DFT results

At the PBEsol level, orthorhombic RuCoAl in Cmcm (-1.6% (001) biaxial strain) shows a lowest zone-center optical phonon frequency (negative if imaginary) of 15.89 cm-1.
At the r2SCAN+D3(BJ) level, rhombohedral SnS2 (tin(IV) sulfide) in R-3m (+1.6% (0001) biaxial strain) shows a lowest zone-center optical phonon frequency (negative if imaginary) of 23.87 cm-1.
At the r²SCAN level, rhombohedral SrIrZn2 in R3m shows a lowest zone-center optical phonon frequency (negative if imaginary) of 64.21 cm-1.
According to GFN1-xTB (tight binding), rhombohedral InGa3AlN5 in R3m has a lowest zone-center optical phonon frequency (negative if imaginary) of 53.94 cm-1.
According to PBEsol, HgSbAs in R3m has a lowest zone-center optical phonon frequency (negative if imaginary) of 46.03 cm-1.
At the PBEsol level, cubic Mg4TeSe3 in Pm-3m (+1% (111) biaxial strain) shows a lowest zone-center optical phonon frequency (negative if imaginary) of 50.81 cm-1.
According to PET-OMAD-S (machine-learned potential), SrVNO2 in Ima2 (on the lattice of SrNbNO2) has a lowest zone-center optical phonon frequency (negative if imaginary) of -280.0 cm-1.
At the PBEsol level, beta-hafnium molybdate ([100] axis strained uniaxially by +3%) shows a lowest zone-center optical phonon frequency (negative if imaginary) of 60.74 cm-1.